Simulation summary

Ti7Ga2Sn2B8 (010) in Pmn21 by r²SCAN => surface formation energy 1.09 J m⁻²
CuTa12Mo11O48 in P1 by r²SCAN+U => G 81 GPa, Young's modulus of elasticity 216 GPa
ordered Cd0.5Zn0.5Se0.125S0.875 in P1 by r²SCAN+rVV10 => cell volume per atom 22.4 A^3/atom
La2CdAs4 in P21 by r²SCAN => cell volume per atom 25.9 A^3/atom
HfSn4O10 (001) in Pmma by r²SCAN => surface formation energy 1.33 J m⁻²
natisite-type Na2TiGeO5 by HSE => calculated lowest direct bandgap 5.56 eV, calculated SOC-corrected band gap 5.37 eV, volumetric mass density 3.59 g/cm³, ΔE vs. competing phases -19 meV per atom; vs lab value: density 3.56 g/cm³ (single crystal, X-ray density, X-ray diffraction)
MgGeO3 in Pnma by r²SCAN+rVV10 => enthalpy of formation -2.40 eV atom⁻¹; vs lab value: MgGeO3 (phase not stated): formation enthalpy -1208.3 kJ/mol (298 K)
NdAsSe in P21/m by r²SCAN+rVV10 => volumetric mass density 6.84 g/cm³, N(E_F) 0.014 per eV per atom
Gd2MgZrO6 in P21/c, elements: Mg and Zr by HSE => energy cost of the most favourable interchange of one magnesium atom and one zirconium atom 0.63 eV
Ca4Ga4Al2O12(O2) in Cm by HSE => calculated lowest direct bandgap 4.46 eV, calculated SOC-corrected band gap 4.46 eV, volumetric mass density 3.22 g/cm³, ΔE vs. competing phases 20 meV per atom
Cs3Mg3CH3Br8 in Ama2 by r²SCAN+rVV10 => B_0 19 GPa
CsZn4Al5Te12 in P1 by the study of doping limits (r²SCAN+rVV10, against HSE06's band edges) => p-type doping limit above the VBM 0.60 eV, n-type doping limit (E_CBM − E_F) 0.96 eV, minimum of the electron and hole doping limits 0.60 eV
WTc3 (20-21) in P63/mmc by r²SCAN => E_vac − E_F 4.78 eV
Ti3Ga2N2 (10-12) in P-3m1 by r²SCAN => surface formation energy 1.30 J m⁻²
MgHfO3 in Pna21 by r²SCAN => magnetization M 0.00 μ_B/atom
Co21Zn2C6 in Fm-3m by GGA-PBEsol => calculated energy band gap 0.00 eV
CdP2O6N2H6 in P21 by r²SCAN+D4 => G 23 GPa, Young's modulus of elasticity 58 GPa
ordered In1.5Ga0.5S3 in I41/amd by r²SCAN+rVV10 => B_0 62 GPa
CaLaAl2Si2 in P-6m2 by r²SCAN => mean energy for a set of vacant lattice sites 1.28 eV
CaLu2O4 in Fd-3m by r²SCANh => magnetization M 0.00 μ_B/atom
wurtzite-kesterite Cu2ZnSiS4 by r²SCAN => G 39 GPa, Young's modulus of elasticity 101 GPa
Ba3Cd2As2S2 in R-3m by r²SCAN+rVV10 => magnetization M 0.00 μ_B/atom
ScHf6TaGe16 (130) in C2 by r²SCAN => r2SCAN energy change on adsorption of H2 without dissociation -0.56 eV
BaZn2O3 in Immm by HSE => calculated lowest direct bandgap 3.72 eV
Na2Pt(OH)6 in P-3 by r²SCAN+rVV10 => exfoliation energy 35.0 meV Å⁻²
TlGaI4 in P21/c by the study of doping limits (r²SCAN+rVV10, against HSE06's band edges) => n-type doping limit (E_CBM − E_F) 1.26 eV
ScTiAl4 in F-43m by r²SCAN => B_0 104 GPa
Rh2Ge3Te3 in R-3 by r²SCAN => calculated lowest direct bandgap 0.49 eV
Tm2YCo in Pnma by r²SCAN (remark: 4f moments left out; the magnetic order is undecided) => maximum local moment m_max 0.43 Bohr magnetons, magnetisation μ_0M 0.00 T, magnitude of the spin polarization at the Fermi level 0.00 %, energy advantage of parallel spin alignment over the best alternative arrangement -1 meV per magnetic atom
LiInSiO4 in Pnma by HSE => enthalpy of formation -2.35 eV atom⁻¹
Ti(NO3)4 (010) in P21/c by r²SCAN+rVV10 => surface formation energy 0.12 J m⁻²
BaLaInSiO6 in F-43m by r²SCAN => cell volume per atom 12.2 A^3/atom